PtAl2 (C1) under conditions of aluminum richness 0.35 | PBE surface energies in the Wulff construction | share of {100} facets: 0.906 % | share of the leading facets: 66.3 %
TiN (B1) under conditions of nitrogen richness 0.4 | VASP (PBEsol) | share of {100} facets: 100 % | mean work function: 3.11 eV | spread of the work function: 0 meV | mean surface stress: 4.50 N/m
NiSi2 (C1) under conditions of silicon richness 0.8 | VASP (PBEsol) | share of {100} facets: 11.0 % | share of the leading facets: 62.5 % | spread of the work function: 145 meV | mean surface stress: 2.15 N/m
RuAl (B2) under conditions of aluminum richness 0.8 | PBE surface energies in the Wulff construction | share of {100} facets: 91.7 %
ScRh (B2) under conditions of rhodium richness 1 | Quantum ESPRESSO (PBE, unrelaxed) | share of {100} facets: 1.18 % | share of the leading facets: 93.1 % | mean work function: 4.20 eV
AuIn2 (C1) at In richness 0.25 | VASP (PBEsol) | share of {100} facets: 6.60 % | share of the leading facets: 71.2 % | spread of the work function: 90 meV | mean surface stress: 1.19 N/m